DFT results

We ran r2SCAN meta-GGA on Ba2Sc2O5 (space group C2/m) and found that its average Sc-site bond length (5 nearest neighbors) is 2.073 Å.